We ran harmonic transition-state theory on r2SCAN+rVV10//rev-vdW-DF2 on CH₃CH₂CH₂C* → CH₃CH₂CHC* + H* on Al/Ni-terminated NiAl(110) (remark: the same calculation in rev-vdW-DF2 missed its lab check on barriers) and found that its log10 of the forward rate constant in s⁻¹ (200 °C) is 7.4, its log10 of the forward rate constant in s⁻¹ (300 °C) is 8.4, its log10 of the forward rate constant in s⁻¹ (400 °C) is 9.2 and its log10 of the backward rate constant in s⁻¹ (300 °C, per site at unit coverages) is 7.2.
We ran vdW-DF2 on SiH(NMe2)3 adsorbed on Ru(0001), with a full layer of H in fcc hollows (molecularly adsorbed at 0.99 per nm²) (remark: not checked against measurements) and found that its adsorption energy (negative if bound) is -0.60 eV.
We ran GGA-PBEsol on wurtzite GaN with Gd on 50% of the cation sites (stress-free, one quasi-random Ga24Gd24N48 cell, single domain) (remark: not checked against measurements) and found that its elastic constant C11 is 172 GPa, its elastic constant C12 is 113 GPa, its elastic constant C13 is 109 GPa, its elastic constant C33 is 162 GPa and its elastic constant C44 is 55 GPa.
We ran ωB97M(2)//PBE0-D3(BJ) on the gas-phase reaction Cr(nacnac)3 → Cr(nacnac)2 + nacnac (nacnac: N,N'-dimethyl-2,4-pentanediiminato) (remark: not checked against measurements) and found that its bond dissociation enthalpy at 298 K is 320.9 kJ/mol.
When tetragonal P42/nmc ZrO₂ with Ce substituting 12.5% of the cations (polar-phase (001) in-plane lattice, ε∥ = +2%, this phase in its lowest-energy epitaxial orientation, single quasirandom Zr₂₈Ce₄O₆₄ supercell) is calculated with r2SCAN+rVV10 (remark: the tetragonal cell is distorted, and is tetragonal only on average), the density is 5.943 g/cm³ and the effective polar phonon frequency is 329 cm-1.
When the reaction O-Si(nPr)Cl2* + H2O + H2O → O-Si(nPr)Cl(OH)* + HCl + H2O (co-reactant's ligand exchange; following O-H* + Si(nPr)Cl3 → O-Si(nPr)Cl2* + HCl; the grafted Si is bonded to one O of the surface) on α-cristobalite SiO2(101) with 4.9 single silanols per nm² (1.63 nm² cell) is calculated with HSE06-D3(BJ)//r2SCAN+rVV10 (remark: r2SCAN+rVV10 missed its lab check on barriers; a higher saddle may lie on the way; a lower path may exist), the activation barrier (from the adsorbed state) is 0.95 eV, the transition-state energy (relative to the separated reactants) is -0.20 eV, the reverse barrier (from the adsorbed products) is 0.79 eV and the overall barrier (largest rise from any state to a later one, desorption included) is 0.98 eV.
We ran optB88-vdW//rev-vdW-DF2 on the conversion of surface-bound RhCl(PF₃)₂ and AlH₂ into surface-bound Rh(PF₃)₂ and AlH₂Cl on Rh(111) (remark: this method puts whole depositions too far uphill; a bond is so stretched that an adsorbate may be little more than its pieces) and found that its reaction energy (each species adsorbed separately) is -0.66 eV.
When an O atom (bonded to 4 In; 3.65 Å from the defect) at interstitial H (charge +1; as a hydroxyl; nearest metals Zn at 2.4 Å, In at 2.7 Å, In at 2.9 Å, Zn at 2.9 Å and In at 2.9 Å) in amorphous InGaZnO₄ (a-InGaZnO₄) is calculated with r²SCAN (remark: such values missed their lab check; a learned potential made the glass; includes a lasting rearrangement of the glass; the sign means little, as η is near 1), the quadrupole coupling C_Q of ¹⁷O is 2.50 MHz and the field-gradient asymmetry η is 0.90.
We ran DD-PBE0 on HSE06 geometries on Al on Hf's site in monoclinic HfO2 (P21/c) (charge 0, spin 1/2, about C1 symmetry) (remark: a lower, rearranged state exists) and found that its net spin on all the Al atoms is -0.01 electrons, its net spin on all the Hf atoms is -0.02 electrons and its net spin on all the O atoms is 1.03 electrons.
We ran r2SCAN+rVV10 on HfO₂ (Pbcn, SG 60) with barium at 3.12% of cation sites, charge neutrality being kept by oxygen vacancies at 1.56% of oxygen sites (polar-phase (001) in-plane lattice, ε∥ = -3%, this phase in its lowest-energy epitaxial orientation, single quasirandom Hf₃₁BaO₆₃ supercell) and found that its effective coordination number of Ba is 6.2, its mean bond length of Ba is 2.575 Å, its effective coordination number of Hf is 5.7, its mean bond length of Hf is 2.065 Å, its effective coordination number of O is 2.8 and its mean bond length of O is 2.066 Å.
We ran LDA on wurtzite AlN doped with Zn on 18.8% of cation sites and charge-compensated by vacancies on 6.25% of the N sites (σ = 0, single SQS configuration, Al₃₉Zn₉N₄₅) (remark: the same calculation in r2SCAN+rVV10 missed its lab check) and found that its electromechanical coupling kt² is 7.7 %.
We ran r2SCAN on HSE06 geometries on interstitial titanium in Si-I (charge +2, spin 1, about C3v symmetry, nucleus: Si with 4 Si at 2.35 to 2.42 Å and 1 Ti at 2.81 Å, 2.81 Å from the atom with the most spin, mean of 3 alike) and found that its net spin on the atom (in its Voronoi cell) is 0.094 electrons.
We ran r2SCAN+rVV10 on a freestanding (011)-oriented Hf₀.₅Zr₀.₅O₂ thin film 8 cation layers thick, cut from the ferroelectric orthorhombic Pca2_1 phase (c as the polar axis, Hf layers alternating with Zr layers, each surface carrying 3 adsorbed H₂O per 37 Å²) (remark: not checked against measurements) and found that its energy of the crystal that it was cut from relative to the bulk monoclinic (P21/c) phase is 38.7 meV per cation.
When the reaction MoOCl4 → MoOCl3* + Cl* at a full inhibitor layer of 3-hexyne (bound by hexyne → C6H9* + ½ H2; 3.4 per nm²), less one molecule per cell, on clean W(110) surface (1.48 nm² periodic slab, gas held at 10 Pa) is calculated with transition-state theory on r2SCAN+rVV10 (remark: not checked against measurements; from a constrained structure, not a true saddle; with estimated vibrations), the log10 of the reverse rate constant in s⁻¹ (400 °C) is 12.0 and the log10 of the reaction probability per collision (400 °C) is 0.0.
We ran DD-r2SCAN on germanium at the zirconium position in monoclinic ZrO₂ (P2₁/c, no. 14) (net magnetization 1 μB (q = -1), 0 μB (q = -2)) (remark: one charge is never the lowest (negative U); such barriers missed their lab check, and real ones can be far lower) and found that its classical capture barrier from the configuration-coordinate curves (electron capture at charge -1) is 0.20 eV and its Marcus capture barrier (electron capture at charge -1) is 0.15 eV.
When Al in solid solution in MoSi₂ (I4/mmm, no. 139) (rich limits from the elemental reference phases or the onset of spontaneous vacancy formation, neglecting secondary compound phases) is calculated with optB86b-vdW on r2SCAN geometries (remark: not checked against measurements; may not be converged with the cell's size; this route is in doubt), the equilibrium activation energy of diffusion as an interstitial, from its most stable site (Mo-rich) is 6.35 eV and the equilibrium activation energy of diffusion as an interstitial, from its most stable site (Si-rich) is 5.66 eV.